Computed values

r²SCAN predicts that RhPdNi2Si2 [P4mm] has a ΔH_f of -0.7 eV/atom.
PBEsol+DMFT gives Sr2Cu2O5 [Pbam, #55] a maximum PM-phase persistent d-shell moment of 0.018 μB, a maximum short-time (τ = 0) d-shell moment of 0.862 μB and a quasiparticle mass renormalisation of 1.159.
HSE06 predicts that Ag5Li3 [P4/mmm, #123] (biaxial ε_∥ = +1%, (110) plane) has a calculated energy band gap of 0.0 eV.
r²SCAN predicts that AgCu2S2O10 [C2/m, #12] (under 5 GPa) (remark: doubtful: a label or description may not fit the structure that was computed) has a lattice parameter along the a axis of 7.426 angstrom, a unit-cell parameter b of 6.334 angstrom, a unit cell dimension c of 7.700 angstrom, a density of 4.616 g/cm^3, a mean nearest-neighbour (NN) spacing of 1.561 angstrom and a d_min(Ag–first shell) of 2.185 angstrom.
GW (G0W0 from PBE) gives Rb5AgO2S [P4/mmm, #123] a calculated energy band gap of 2.7 eV.
WC+SOC gives AlB2P2Sb [P3m1] a calculated energy band gap of 0.2 eV.
PET-OMAD-S (machine-learned potential) predicts that In3Al2PSb4 [C2, #5] (biaxial ε_∥ = +3%, (001) plane) has a volume per atom of 31 Å³ per atom.
LDA predicts that Sc5SiTe4 [I4/m, #87] (remark: doubtful: it includes the strain energy of another functional's geometry) has a ΔH_f of -1.1 eV/atom.